Simulation summary

## tetragonal Mo1 V8 (#139), (101) facet, slab thickness = 11.3 Å
N12 results
remark: doubtful: it includes the strain energy of another functional's geometry
γ_surf: 2.88 J/m2